Task: estimate the r2SCAN meta-GGA result for Mg1 O3 S1 (P2_1/c).
Answer: density-of-states mass of conduction electrons 2.4 m₀, effective density of states in the conduction band at 300 K 9.1e+19 per cm³, energy separation to the next conduction band 0.00 eV, hole effective mass mh* 5.5 m₀, valence band DOS mass 10 m₀ and hole effective density of states (Nv) at 300 K 8e+20 per cm³

Task: estimate the r2SCAN meta-GGA result for Ni3 Ti2 Zn2 (R-3m).
Answer: interband contribution to ε2 at 0.5 eV 50, interband contribution to ε2 at 0.75 eV 47, interband contribution to ε2 at 1 eV 39, interband contribution to ε2 at 1.25 eV 31, interband contribution to ε2 at 1.5 eV 23 and interband contribution to ε2 at 2 eV 18

Q: What does r²SCAN shifted to the HSE06 gap give for Ag1 Sc1 Se2 (R3m)?
A: The refractive index for 589 nm light polarised normal to the c axis is 3.17 and the index of refraction for c-polarized light (589 nm) is 3.21.

Q: What does r2SCAN meta-GGA give for Al4 Cu3 Y2 Zn1 (P-4m2) (remark: metallic, and in good metals electrons carry most of the heat)?
A: The Pugh's ratio B/G is 2.08, the speed of sound (longitudinal) is 5.55 km s⁻¹, the speed of sound (transverse waves) is 3.01 km s⁻¹, the average sound velocity is 3.36 km s⁻¹, the Debye temperature θD is 386 K and the minimum lattice thermal conductivity κ_min is 0.96 W m⁻¹ K⁻¹.

Q: What does r2SCAN meta-GGA give for Ca2 Na1 Np1 O6 (R3)?
A: The calculated band-gap energy is 1.5 eV.

Q: What does r2SCAN meta-GGA give for ScHf3Zn4 (Pmmm)?
A: The reflectivity (450 nm) is 53 %, the reflectivity (550 nm) is 55 %, the reflectivity (633 nm) is 55 % and the reflectivity (650 nm) is 55 %.

Task: estimate the r2SCAN meta-GGA result for C2 Cr3 Ga1 (P6_3/mmc).
Answer: partial DOS of Cr 3d states at EF per eV and Cr atom 0.82, partial DOS of Ga 4s states at EF per eV and Ga atom 0.017, partial DOS of Ga 4p states at EF per eV and Ga atom 0.13 and partial DOS of C 2p states at EF per eV and C atom 0.20

Q: What does r²SCAN+rVV10 give for Cs2UNp2S6 (C2/m)?
A: The uranium site moment is 2.07 μ_B and the neptunium site moment is 3.56 μ_B.